DFT results

[rVV10] ordered MoSSe0.75Te0.25 [Cm], point defect Te_i⁰, 24-site supercell, all Δμ = 0 relative to the elemental phases: E_f = 2.88 eV
[HSEsol] (100)-oriented Ba2SrFeO6 surface [I4/m], film 5.9 angstroms in thickness: theoretical band-gap energy = 1.17 eV